Computed values

| crystal | space group | theory | mean bond length between the Sn site and its 6 nearest neighbours [Å] |
|---|---|---|---|
| SnHfSe2Te2 | Cm | r2SCAN+D3(BJ) | 2.847 |
| Sn2Se3 | C2/c | DFT-PBEsol | 3.029 |
| SnSeS | P2/m | DFT-r2SCAN | 2.882 |
| Sn5STe4 | C2/m | DFT-r2SCAN | 3.133 |
| Sn6SSeTe4 | Cm | DFT-HSE06 | 3.150 |
| Sn2S3 | C2/m | DFT-r2SCAN | 2.705 |
| SnVSe3Te | Cm | r2SCAN+D3(BJ) | 2.782 |